DFT results

At the r2SCAN+rVV10 level, the reaction Si3H8(g) + H* → Si2H5* + SiH4(g) (exchange with a surface group; the molecule's Si atom gives one of its own H atoms to the leaving group, and takes the surface's) at a surface Si atom on H-terminated Si(110) (1.25 nm² cell) shows a lower bound on the imaginary frequency of the transition state of 69 cm-1.
According to r2SCAN+rVV10, the reaction O-MoOCl3* + H2O → O-MoOCl2(OH)* + HCl (co-reactant's ligand exchange; following O-H* + MoOCl4 → O-MoOCl3* + HCl; the grafted Mo is bonded to one O of the surface) on α-cristobalite SiO2(101) with 4.9 single silanols per nm² (1.63 nm² cell) has a lower bound on the imaginary frequency of the transition state of 196 cm-1.